First-principles data

crystal  case  theory  remark  E_V-referenced ε(+3/+2) of bixbyite In2O3 [eV]
O vacancy decorated with 2 H atoms close to the a-Al2O3/bixbyite-In2O3(001) interface  located in bixbyite-type In2O3 at a distance of 7.3 Å from interface 1  HSE06  one site in one model; a metastable level; the passivant doesn't stay bonded at the defect; this method missed its lab check  2.10